Computed values

tetragonal InGaTe<sub>2</sub> in No. 140, +1.2% equibiaxial strain in (001) by CHGNet 0.3.0 (machine-learned potential) (remark: without LO-TO splitting) -> top zone-centre optical mode 155 cm⁻¹